Calculated properties

r2SCAN run on Mn substituting for Ru at the Σ9 (221)[1-10] symmetric tilt grain boundary in CsCl-type RuAl, substituting for Ru 1.3 Å from the boundary plane, one solute atom per 0.80 nm² (remark: not checked against measurements) finished: solute binding energy relative to a substitutional site in bulk RuAl, negative if bound = -0.25 eV